Calculated properties

Compound & Functional & Remark & Result \\
\hline
Ir_W defect in a free-standing 2H-WS$_{2}$ monolayer & DFT-HSE06 & - & most stable charge with Fermi level in mid gap 0.00 e; highest stable charge 1 e; lowest stable charge -1 e \\
free-standing ML h-BN containing the Ge_B–H adatom complex & dielectric-dependent range-separated hybrid r2SCAN & - & most stable charge with Fermi level in mid gap 0.00 e; highest stable charge 1 e; lowest stable charge -1 e \\
selenium interstitial embedded in the layer of an unsupported 1T-PtSe$_{2}$ monolayer & DFT-HSE06 & a further charge may be stable & most stable charge with Fermi level in mid gap 0.00 e; highest stable charge 1 e; lowest stable charge -1 e \\
Zr vacancy (V_Zr) in an unsupported 1T-ZrSe$_{2}$ monolayer & rev-vdW-DF2 & - & most stable charge with Fermi level in mid gap 0.00 e \\